At the DFT-PBEsol level, the band of the bend of OH bonded to Si (one mode per cell) at the reacting site after the step O-HfCl3* + H2O → O-HfCl2(OH)* + HCl (earlier: HfCl4 binds at O-H and loses Cl as HCl) on α-cristobalite SiO2(101) with a single-silanol density of 4.9 nm⁻² (1.6 nm² cell) (remark: not checked against measurements; the product may have lower forms) shows an IR band intensity per simulation cell (electric field along the surface normal) of 86 km/mol.